Within r2SCAN+rVV10//rev-vdW-DF2, the surface step [CH3][N]1[Si]2[N]([CH3])[C]12[CH3]* → cyclo[C(CH3)N(CH3)SiN(CH3)]* on Ru(10-11) (remark: the same calculation in rev-vdW-DF2 missed its lab check; a bond is so stretched that an adsorbate may be little more than its pieces; further bonds break past the saddle) is found to have an activation energy from the adsorbed reactant of 0.18 eV.
the reaction Ir(MeCp)(cod)* → Ir(MeCp)* + cod* on Ir(211) precovered with 7.7 O per nm² (1.82 nm² cell, cod: 1,5-cyclooctadiene) was studied in r2SCAN+rVV10//rev-vdW-DF2 (remark: the same calculation in rev-vdW-DF2 missed its lab check on clean surfaces' barriers; an adsorbed state may be short-lived; DFT didn't follow the whole path), where its activation energy from the adsorbed reactant equals 1.12 eV.